Simulation summary

## N2Sr2Zn (I4/mmm, #139), biaxially strained by +1.5% in the (001) plane
TASK results
electron band mass: 0.59 mₑ

## B8P7N (P3m1)
mBJ results
electron band mass: 0.60 mₑ

## Cu2ScGaO4 (R-3m), 1 + 1 superlattice
optB88-vdW results
electron band mass: 0.47 mₑ

## 3C-silicon carbide, biaxially strained by -2.4% in the (001) plane
GFN1-xTB (tight binding) results
electron band mass: 0.43 mₑ
measured: unstrained SiC (zincblende, F-43m): electron mass = 0.31 m_e